At the HSE06 on r²SCAN geometries level, a Ga atom (bonded to 4 O; 3.57 Å from the defect) at an O vacancy holding two H (charge 0; as two H on metals; the missing O was bonded to 2 In, 1 Ga and 1 Zn; nearest metals Ga at 2.1 Å, In at 2.2 Å, Zn at 2.3 Å, In at 2.5 Å and Zn at 3.2 Å) in InGaZnO4 in the amorphous state (remark: such values missed their lab check; a learned potential made the glass) shows a ⁷¹Ga quadrupole coupling C_Q (eQV_zz/h) of -23.0 MHz.